Computed values

Within PBEsol, a (0001)-oriented Lu₂S₃ surface (space group R3̄c) (d_slab = 12.0 Å) is found to have an IP of 7.11 eV.
Within LDA, the (100) surface of Mg3Zn2O5 (space group C2/m) (4.3 Å film) is found to have an IP of 4.37 eV.
A two-dimensional crystal of AlIn₅Te₃Se₃ was studied in LDA (remark: doubtful), where its IP equals 5.72 eV.
Within PBE, a two-dimensional crystal of 1T-PtSe₂ (number of layers: 1) is found to have an IP of 5.70 eV.
a (112̄0)-oriented Li₂NbBiO₆ surface (space group R3̄) (d_slab = 5.2 Å) was studied in PBE, where its IP equals 6.55 eV.
a (110)-oriented Pb₂SeTe surface (space group P4mm) (d_slab = 6.3 Å) was studied in PBEsol, where its IP equals 4.47 eV.
a (110)-oriented chalcopyrite CdGeAs₂ surface (d_slab = 16.8 Å) was studied in HSEsol, where its IP equals 5.36 eV.
Within PBE, a (112̄0)-oriented PbCdSSe surface (space group R3m) (d_slab = 4.0 Å) is found to have an IP of 5.09 eV.
Within HSE06, a (110)-oriented rock-salt PbSe surface (d_slab = 8.6 Å) is found to have an IP of 5.02 eV.
a (101̄0)-oriented KSnAs surface (space group P6₃mc) (d_slab = 7.1 Å) was studied in r2SCAN, where its IP equals 3.21 eV.
Within PBE, a (010)-oriented TiSiO₄ surface (space group Cmmm) (d_slab = 12.5 Å) is found to have an IP of 7.61 eV.
In experiments on SiO2 (amorphous), the ionisation energy is 9.4 eV. The (110) facet of orthorhombic tridymite (SiO₂) (space group C222₁) (d_slab = 13.2 Å) was studied in LDA, where its IP equals 6.84 eV.
Experiment gives CdTe (F-43m) an ionisation energy of 5.8 eV. The (11-20) surface of wurtzite CdTe (space group P63mc) (9.2 Å film) was studied in PBEsol, where its IP equals 5.41 eV.
a (001)-oriented YbTe surface (space group Fm3̄m) (d_slab = 15.6 Å) was studied in HSE03 (remark: 4f levels left out), where its IP equals 5.07 eV.
Within r²SCAN+D3(BJ), a two-dimensional crystal of CdCl₂ (space group R3̄m) (number of layers: 1) is found to have an IP of 8.36 eV.
Within vdW-DF-C09, a two-dimensional crystal of ScSbSeTe₂ (space group R3m) (number of layers: 1) (remark: doubtful) is found to have an IP of 4.37 eV.